r²SCAN+rVV10 run on methanol on clean Ru(10-10), non-dissociative adsorption, θ = 1.09 nm⁻² (remark: this method missed its lab check) finished: E_slab+ads − E_slab − E_ads,free = -1.07 eV
DFT (r2SCAN) run on amorphous InZnO_x (In/Zn = 1/1), Zn atom (bonded to 4 O; 3.94 Å from the defect) at an O vacancy holding one H (charge +1; as H on metal; the missing O was bonded to 1 In and 3 Zn; nearest metals In at 1.8 Å, Zn at 2.1 Å, Zn at 2.3 Å, Zn at 3.1 Å and Zn at 3.3 Å) (remark: such values missed their lab check; a learned potential made the glass; includes a lasting rearrangement of the glass; the sign means little, as η is near 1) finished: nuclear quadrupole coupling constant C_Q of ⁶⁷Zn = 17.0 MHz, EFG asymmetry parameter η = 0.91